ordered AgIn0.5Ga0.5TeSe (110) (C2), top layer Se, then Ga, from the bulk band edges; HSE; E_vac − E_VBM 5.84 eV
Zn2SnSiAs4 (I-42m), (101) surface, ending in half a plane of Sn over As, from the bulk band edges; HSE; E_vac − E_VBM 4.87 eV
YSnF7 (100) (P21), top layer F, then F and F, from the bulk band edges; HSE; E_vac − E_VBM 11.98 eV
CdGa4Sb4S (01-120) (R3m), top layer Ga4Sb4, then CdS, from the bulk band edges; r2SCAN+rVV10; E_vac − E_VBM 4.69 eV